trigonal Ac2Ti3O9 (11-20) surface [P-3m1] by r²SCAN → surface energy γ 1.16 J/m2
rhombohedral Th2C (10-17) surface [R-3m] by r2SCAN+rVV10 → surface energy γ 1.22 J/m2
monoclinic K2Ge2SiO7 (011) surface [P2_1] by r2SCAN+rVV10 → surface energy γ 0.81 J/m2
orthorhombic TaNb (021) surface [Cmmm] by r²SCAN → surface energy γ 2.61 J/m2